Calculated properties

1. Ru(0001) (clean surface), C atom (in C6H6N; bonded to H and 2 C, and to Ru of the surface; C-C 1.43 to 1.44 Å, C-surface Ru 2.17 Å; one of 3 alike) of the adsorbed product of the step aniline → NHPh* + H* (aniline dissociates at a bond to H), coverage 0.99 per nm²: r2SCAN on r2SCAN+rVV10 geometries (remark: the product may have lower forms) C Bader charge (ground state) -0.11 e, atoms-in-molecules (AIM) charge on C with the core vacancy present and its charge counted -1.23 e, gain in QTAIM electron population of the adsorbate due to the core hole (exaggerates the charge transfer) 0.83, highest minus lowest initial-state C 1s core-level shift (CLS) among like atoms 0.10 eV
2. α-cristobalite SiO2(101) with 4.9 single silanols per nm², C atom (in C6H19AlN3; bonded to 3 H and N; C-N 1.44 Å; one of 4 alike) of reacted Al(NMe2)3 (turned into C6H19AlN3 (with H from the slab, on O)), coverage 0.61 per nm²: r2SCAN on r2SCAN+rVV10 geometries (remark: other products may be lower) C Bader charge (ground state) 0.45 e, atoms-in-molecules (AIM) charge on C with the core vacancy present and its charge counted -0.72 e, gain in QTAIM electron population of the adsorbate due to the core hole (exaggerates the charge transfer) 0.06, highest minus lowest initial-state C 1s core-level shift (CLS) among like atoms 0.53 eV